First-principles data

Compound, Space group, System, Theory, Remark, Result
"InGaZnO4 (amorphous, quench rate = 3 K/ps)", -, "O atom (bonded to 1 In and 2 Ga; to 1 In, 2 Ga and 1 Zn without the defect; 2.57 Å from the defect) at an O vacancy holding one H (charge -1; as H on metal; the missing O was bonded to 2 Ga and 2 Zn; nearest metals Zn at 1.3 Å, Zn at 1.6 Å, Ga at 2.3 Å, In at 2.8 Å and Ga at 3.2 Å)", r2SCAN meta-GGA, "not checked against measurements; a learned potential made the glass; it may ionize in a larger cell; metals trap two of the electrons, and in HSE06 such forms are almost never as stable as charge +1; without the cell's charged background, about 0.2 eV higher per unit of positive charge; with the core hole its sign may differ", initial-state contribution to the O 1s binding energy shift from the average over O atoms in the defect-free film -0.17 eV; initial-state ΔBE(O 1s) vs. the same atom without the defect -0.18 eV
otherwise bare Si(001)-(2×1) with one Sb atom immediately beneath the site, -, "reaction H* + H* → H2(g) (recombinative desorption) at neighbouring atoms of two dimers in one row (Si-H and Si-H), 2.36 nm² surface cell", HSE06-D3(BJ)//r2SCAN+rVV10, r2SCAN+rVV10 missed its lab check on barriers; its electronic state is in doubt, activation energy 2.16 eV; ΔE‡_rev (adsorbed products) 0.20 eV
gas-phase dissociative ionization e⁻ + Sn(allyl)2 → Sn(allyl)⁺ + allyl + 2 e⁻, -, -, r2SCAN-D4//ωB97X-D3(BJ), not checked against measurements, thermochemical threshold E_th(0 K) 8.05 eV
H-terminated Ge(100)-(2×1) (one H per dimer atom), -, "etch step (*Ge)GeF3 + HCl(g) → *GeH + GeClF3(g) (HCl breaking the last Ge-Ge back bond; once the site has reacted with 2 HF), 1.28 nm² surface cell", r2SCAN+rVV10, "its k-points omit Γ, so the gap may be too wide", HOMO level of the slab before the etch step (E_vac = 0) -5.47 eV; vacuum-aligned LUMO level of the starting slab -3.99 eV
"β-Si3N4(0001) surface with NH2 and NH densities of 6.0 and 6.0 per nm², after 5.3 HCl per nm² were adsorbed", -, "removal of one surface atom as NH3(g), 1.50 nm² surface cell", r2SCAN+rVV10, not checked against measurements; an upper bound, "energy of removal at the most favourable site found, using surface ligands where any are needed 1.08 eV"
polar orthorhombic (Pca21) ZrO2, -, (011) film at -2% biaxial strain, r2SCAN+rVV10, -, density (ρ) 6.169 g/cm^3; effective IR-active phonon frequency 319 cm-1
the aqueous cleavage of the Si-O bond of Si(CH=CH2)(OH)2-OSiH3 (a cluster model of a low-k film or a silane's monolayer) by water (helped by H3PO4), -, "3 further explicit waters, etchant at 1 mol/L, associative path", LC-ωPBE-D3(BJ)/SMD//B3LYP-D4, this method missed its lab check; the change with temperature is unreliable, lg(k/s⁻¹) per bond from Eyring theory at 80 °C and c(etchant) = 1 mol/L -1.6; lg(k/s⁻¹) per bond from Eyring theory at 160 °C and c(etchant) = 1 mol/L -1.2
ZrB2, P6/mmm, "neutral Zr vacancy, rich limits set by the pure elements or spontaneous vacancies, ignoring other compounds", RPBE on r2SCAN geometries, not checked against measurements; may not be converged with the cell's size, Zr-rich formation energy 5.01 eV; B-rich formation energy 2.02 eV
argutite (GeO2), -, arsenic-on-oxygen substitution, DD-RSH-CAM, a further charge may be stable; this method missed its lab check, "maximum stable charge state, q_max 5 e; lowest stable charge state -1 e"
O vacancy with 2 added H atoms near the amorphous HfO2/amorphous In3GaZn2O8 interface, -, 0.0 Å from interface 2 on the amorphous HfO2 side, HISS, one site in one model; includes a wider rearrangement of the stack; not checked against measurements, "total energy gain from adding 2 free H atoms, charge state 0 throughout 4.66 eV"
CHNH2* → CNH2* + H* on the Si-terminated (10-11) surface of hexagonal MoSi2, -, -, r2SCAN+rVV10//rev-vdW-DF2, the same calculation in rev-vdW-DF2 missed its lab check, "forward barrier E_a,fwd, referenced to the adsorbed reactant 0.77 eV"
gas-phase reaction BCl3(NHMe2) → BCl3 + HNMe2, -, -, a collision-limit estimate on r2SCAN-D4//PBE0-D3(BJ), not checked against measurements, log10 of the upper limit to the high-pressure-limit rate constant (s⁻¹) at 200 °C 4.9; log10 of the upper limit to the high-pressure-limit rate constant (s⁻¹) at 300 °C 7.3; log10 of the upper limit to the high-pressure-limit rate constant (s⁻¹) at 400 °C 9.0